Simulation summary

According to the RPA on a second structure type (on r2SCAN's orbitals), NaCl-type thallium iodide has a RPA total energy of the zinc blende (B3) polymorph relative to this phase of 187 meV atom⁻¹.